DFT results

Within DFT (r2SCAN), V<sub>4</sub>Ni (space group Fmmm) is found to have a calculated bandgap energy of 0.00 eV.
Rh4AuIn3 (space group P4/mmm) was studied in BEEF-vdW, where its calculated bandgap energy equals 0.00 eV.
Sc<sub>2</sub>GeSe<sub>4</sub> (space group Fd-3m) was studied in hybrid DFT (HSE06), where its enthalpy of formation equals -1.40 eV atom⁻¹.
Within PET-OMat-S (machine-learned potential), ordered Hf<sub>1.5</sub>Zr<sub>0.5</sub>InC (space group P3m1) is found to have a cell volume per atom of 18.0 Å³ per atom.
Ba<sub>2</sub>GaSn<sub>2</sub> (space group Cmc2<sub>1</sub>) (on the lattice of Ba2GaBi2) was studied in DFT-PBEsol, where its calculated bandgap energy equals 0.00 eV.
Within hybrid DFT (HSE06), Sc<sub>2</sub>TaC<sub>2</sub> (space group C2/c) (-2% biaxial strain in the (001) plane) is found to have a calculated bandgap energy of 0.00 eV.
Ga<sub>4</sub>Al<sub>2</sub>N<sub>3</sub>AsP<sub>2</sub> (space group R3) (+2.4% biaxial strain in the (0001) plane, other dimensions held) was studied in DFT (r2SCAN), where its near-Fermi-level density of states (DOS, window half-width ≈ 0.4 eV) equals 0.068 states/eV per atom, its strain energy per atom equals 14.38 meV per atom and its average in-plane stress (σ<sub>xx</sub> + σ<sub>yy</sub>)/2 (tensile > 0) equals 5.894 GPa.
Within DFT-PBEsol, Fe<sub>2</sub>C (space group I4/mcm) (at 8 GPa) is found to have a cell length a of 4.720 Å, a c-axis lattice parameter of 4.409 Å, a ρ of 8.366 g/cm^3, a mean nearest-neighbor separation of 2.058 Å, a minimum distance from C to its nearest neighbors of 2.058 Å and a longest center-to-vertex distance in the C coordination polyhedron of 2.204 Å. When Fe2C (phase not stated) at ambient pressure is measured, the density is 7.16 g/cm³ (X-ray density).